Q: What does transition-state theory on optB88-vdW//r²SCAN+rVV10 (no better than guessing on published processes) give for the initial uptake of tricarbonyl(1,3-cyclohexadiene)ruthenium after the inhibitor acetylacetone (enol) (100 Pa; a layer with a one-molecule gap in each cell wherever it stays) on bare (100) face of TiN vs. amorphous SiO₂ with 4.1 OH per nm² (precursor gas at 10 Pa) (remark: r2SCAN+rVV10 missed its lab check on sticking probabilities; first steps on ideal surfaces, not a film's selectivity; one patch of a glass that a learned potential made; the limits are for a further step that takes 1 s or no time; the slab has a lower form; this approach missed its lab check on selectivity; uptake on SiO2 may be too low; uptake on TiN(100) may be too low)?
A: The lower limit of lg(r_TiN(100)/r_SiO₂) at 150 °C is -22.6, the lower limit of lg(r_TiN(100)/r_SiO₂) at 250 °C is -18.3, the lower limit of lg(r_TiN(100)/r_SiO₂) at 350 °C is -15.4, the log10(r_TiN(100)/r_SiO₂) upper bound (150 °C) is -14.1, the log10(r_TiN(100)/r_SiO₂) upper bound (250 °C) is -9.9 and the log10(r_TiN(100)/r_SiO₂) upper bound (350 °C) is -8.5.